Computed values

compound & symmetry & case & method & surface energy [J/m2] \\
\hline
LaPtAs & P-6m2 & (11-20) surface, 10.8 Å film & r2SCAN & 1.21 \\